Simulation summary

r2SCAN run on Y3Zr4 (P6_3/m, hexagonal) finished: ε_2 at 3 eV excluding the intraband (Drude) term = 13, ε_2 at 5 eV excluding the intraband (Drude) term = 5.8